Relaxed structures from a DFT study of amorphous Ti60C15N25; melt-quenched

They can include metastable forms, forms that only their symmetry keeps from distorting, and reference structures, such as a clean host or a free molecule. Many lattices were held, and may come from another functional. Learned potentials proposed many of the starting structures, and made any amorphous part.

A cell of the glass (21 C, 35 N and 84 Ti atoms), relaxed in PBEsol with its volume free:
140
Lattice="11.803 0 0 0 11.803 0 0 0 11.803" pbc="T T T"
Ti 7.68 0.549 0.072
Ti 3.29 6.245 0.338
Ti 7.489 9.554 0.392
N 1.629 5.198 0.591
Ti 1.197 1.673 0.715
Ti 10.116 1.817 0.676
N 4.83 7.304 0.835
Ti 2.894 11.348 0.78
N 9.729 3.824 0.905
Ti 0.123 4.019 0.937
C 0.514 8.824 1.013
N 11.531 0.371 1.137
N 3.268 1.546 1.101
Ti 3.316 3.596 1.153
Ti 5.908 5.531 1.267
Ti 4.819 9.16 1.338
Ti 9.774 11.117 1.401
N 9.296 9.25 1.504
Ti 5.196 1.352 1.608
C 5.761 3.357 1.6
Ti 0.78 6.734 1.564
N 8.52 1.069 1.841
Ti 9.812 5.64 1.756
C 7.773 5.977 2.008
Ti 7.909 3.397 2.225
N 3.858 5.187 2.218
N 6.586 9.264 2.24
C 1.396 3.125 2.4
Ti 8.126 8.014 2.451
Ti 10.934 8.766 2.544
Ti 1.938 9.187 2.514
N 2.372 11.152 2.626
Ti 6.928 11.229 2.7
Ti 0.432 11.621 2.871
N 11.167 6.831 3.028
Ti 3.897 6.982 2.973
Ti 2.639 1.396 3.083
Ti 5.133 3.974 3.403
Ti 11.511 4.986 3.548
Ti 9.365 0.97 3.603
C 5.224 0.397 3.673
Ti 2.401 4.615 3.687
N 10.532 10.934 3.665
Ti 3.911 10.584 3.838
Ti 0.058 2.534 3.952
Ti 7.279 5.9 4.067
C 7.041 3.854 4.335
Ti 1.046 7.287 4.308
Ti 6.075 8.541 4.279
N 7.852 0.08 4.422
Ti 6.714 1.784 4.408
N 8.145 8.131 4.4
Ti 9.872 7.123 4.545
N 1.968 9.414 4.62
Ti 8.908 10.115 4.588
C 1.232 0.983 4.66
C 2.891 6.456 4.68
Ti 11.785 9.598 4.815
Ti 9.012 3.562 5.057
N 0.837 4.199 5.073
Ti 4.097 1.345 5.225
N 10.09 1.901 5.299
Ti 6.281 11.025 5.427
Ti 11.218 0.287 5.453
Ti 3.316 8.372 5.598
N 4.864 9.621 5.561
Ti 4.71 6.004 5.662
C 6.483 6.976 5.808
Ti 1.945 11.113 5.918
Ti 1.754 2.632 5.995
Ti 5.633 3.686 6.102
Ti 8.506 0.7 6.321
Ti 11.2 5.053 6.31
Ti 8.042 8.326 6.535
N 8.073 10.37 6.475
Ti 2.178 5.98 6.552
C 11.765 10.472 6.649
Ti 11.12 7.847 6.719
C 3.627 4.278 6.948
Ti 7.792 5.598 6.887
C 3.803 2.792 7.001
C 9.387 4.158 6.996
Ti 5.691 1.267 7.226
Ti 10.681 2.495 7.205
N 3.864 7.005 7.209
C 1.293 7.848 7.266
Ti 4.31 10.651 7.332
Ti 9.872 10.291 7.442
Ti 5.642 7.813 7.608
N 6.449 4.405 7.804
C 0.896 2.076 7.933
N 10.729 6.364 7.864
Ti 2.855 1.203 8.046
N 2.226 10.938 7.954
N 7.611 0.994 8.082
Ti 0.342 0.119 8.152
Ti 7.991 3.055 8.154
Ti 1.874 3.877 8.191
N 7.762 7.168 8.215
Ti 7.055 10.756 8.181
Ti 2.932 8.393 8.326
Ti 0.416 9.397 8.63
Ti 4.88 3.414 8.785
Ti 10.31 4.738 8.904
Ti 3.981 5.876 8.944
C 5.058 9.495 8.9
Ti 0.741 6.546 8.993
C 4.508 0.539 9.121
Ti 9.663 7.556 9.089
N 10.776 10.91 9.196
Ti 9.347 0.826 9.345
C 9.857 2.763 9.319
Ti 6.943 5.553 9.402
N 0.383 4.544 9.622
N 5.595 6.915 9.561
Ti 6.469 1.228 9.689
Ti 7.015 8.512 9.689
Ti 0.069 2.546 9.861
Ti 2.718 10.855 9.869
C 2.705 6.989 10.132
N 11.665 7.989 10.082
Ti 9.284 10.22 10.303
C 7.282 10.788 10.343
Ti 2.092 4.503 10.629
Ti 4.451 8.203 10.583
Ti 5.276 10.926 10.745
N 8.72 8.31 10.811
N 1.809 0.508 10.908
Ti 3.702 1.671 10.865
Ti 8.767 3.774 10.929
C 4.092 3.963 10.86
Ti 11.707 11.491 10.984
Ti 1.622 8.551 11.094
N 9.637 0.194 11.29
Ti 6.011 3.318 11.403
N 7.075 5.002 11.354
N 5.706 1.195 11.53
N 3.572 9.804 11.525
Ti 8.216 6.558 11.731
Ti 10.611 8.314 11.711

A cell of the glass (21 C, 35 N and 84 Ti atoms), relaxed in PBEsol with its volume free:
140
Lattice="11.7886 0 0 0 11.7886 0 0 0 11.7886" pbc="T T T"
Ti 1.329 10.772 0.22
Ti 6.607 3.814 0.309
N 5.062 5.112 0.407
C 8.364 10.822 0.381
C 9.523 7.712 0.508
Ti 4.619 8.641 0.836
N 10.928 3.995 0.904
N 11.264 10.195 0.979
Ti 3.963 3.508 1.116
N 7.734 2.597 1.256
Ti 8.733 0.921 1.359
Ti 3.964 11.455 1.426
Ti 1.966 1.52 1.495
Ti 7.89 7.09 1.59
Ti 9.457 9.473 1.617
Ti 10.555 5.843 1.675
Ti 1.476 7.239 1.74
Ti 6.758 10.426 1.723
N 3.988 1.622 1.768
C 3.408 6.825 2.016
Ti 6.026 1.593 2.102
C 1.826 11.262 2.136
Ti 11.362 0.218 2.214
Ti 5.1 5.793 2.29
N 4.945 9.938 2.496
N 0.503 5.548 2.618
Ti 8.544 3.624 2.706
N 7.867 8.803 2.716
C 9.966 1.785 2.772
Ti 11.533 3.288 2.75
C 8.962 5.873 2.938
Ti 0.213 9.608 2.856
N 4.183 4.105 3.039
Ti 3.034 9.657 3.039
Ti 2.229 4.731 3.185
C 1.611 2.526 3.31
N 1.648 8.355 3.597
Ti 6 8.45 3.564
Ti 3.685 2.265 3.701
Ti 8.085 10.548 3.8
Ti 9.501 7.689 4.008
Ti 1.821 0.303 4.101
Ti 3.398 7.142 4.079
C 5.683 1.739 4.194
N 5.391 6.367 4.215
Ti 0.519 6.84 4.215
Ti 5.106 11.291 4.245
Ti 5.742 3.907 4.317
Ti 7.384 5.967 4.348
C 0.018 11.202 4.436
Ti 10.548 1.184 4.637
N 7.846 3.943 4.614
Ti 9.886 4.798 4.596
N 3.151 10.641 4.668
Ti 7.751 1.855 4.779
N 11.112 3.281 4.958
C 6.455 9.846 4.968
C 2.027 5.815 5.07
N 8.928 0.132 5.268
Ti 1.442 9.534 5.323
Ti 1.188 2.749 5.352
C 10.8 6.384 5.388
Ti 10.189 10.27 5.475
N 2.488 1.276 5.831
N 9.459 8.413 5.918
Ti 3.234 4.511 5.96
Ti 7.512 8.448 6.047
Ti 5.252 1.724 6.229
Ti 5.38 6.558 6.194
Ti 7.257 11.315 6.23
N 7.386 6.401 6.428
Ti 4.817 9.282 6.371
C 5.172 11.463 6.447
Ti 7.741 4.367 6.594
Ti 11.369 8.064 6.589
Ti 3.186 11.324 6.573
Ti 0.555 0.285 6.696
Ti 0.363 5.332 6.681
Ti 10.252 2.921 6.784
Ti 9.386 6.594 6.845
Ti 2.511 7.229 6.793
N 2.78 9.235 6.805
C 1.739 3.76 7.122
C 11.478 10.113 7.172
N 3.852 5.736 7.36
Ti 2.815 2.025 7.777
Ti 5.23 4.206 7.828
C 5.844 8.229 7.812
Ti 7.525 1.943 7.933
Ti 9.742 11.623 7.856
C 11.108 1.416 8.007
N 8.867 3.551 8.115
N 10.975 6.687 8.107
N 7.7 11.742 8.075
N 1.987 11.717 8.209
Ti 1.509 9.703 8.279
Ti 7.182 6.847 8.475
Ti 7.721 9.625 8.45
Ti 5.661 11.586 8.453
Ti 0.466 3.073 8.676
Ti 2.56 4.802 8.731
Ti 10.316 4.89 8.917
Ti 4.421 6.85 8.918
N 3.917 3.161 9.012
Ti 10.562 8.95 9.052
N 8.664 7.978 9.228
N 5.896 5.547 9.347
Ti 0.725 6.957 9.298
Ti 9.754 2.226 9.437
Ti 0.603 0.552 9.475
Ti 7.543 4.303 9.522
N 9.407 10.477 9.551
Ti 5.482 2.037 9.842
Ti 5.075 9.215 9.761
N 6.661 10.363 9.932
Ti 3.201 11.548 9.91
N 0.574 9.103 10.02
Ti 8.009 0.204 10.146
C 7.556 2.338 10.119
N 11.025 3.606 10.214
Ti 4.607 4.409 10.381
Ti 2.552 2.488 10.535
Ti 9.124 6.575 10.631
Ti 2.462 8.573 10.728
N 4.357 7.624 10.836
Ti 8.064 9.118 10.971
N 2.667 4.383 11.084
N 1.664 0.826 11.193
Ti 6.152 6.469 11.185
Ti 10.254 11.121 11.246
Ti 0.663 4.796 11.319
Ti 5.688 11.29 11.325
C 9.755 1.339 11.377
C 3.748 10.234 11.42
N 7.875 5.248 11.473
C 1.225 6.86 11.495
Ti 11.611 2.19 11.654
Ti 9.237 3.498 11.682
Ti 11.445 8.342 11.704
Ti 3.262 6.177 11.766
